At the hybrid DFT (HSE06) level, intermetallic Cu2PtNiAl4 [Imma, #74] (remark: doubtful: it includes the strain energy of another functional's geometry) shows an energy relative to the P4/mmm order of -8.450 meV/atom.
According to hybrid DFT (HSE06), ordered Ba0.25Ca0.75Se [Imma, #74] has an energy relative to the P4/mmm order of -3.673 meV/atom.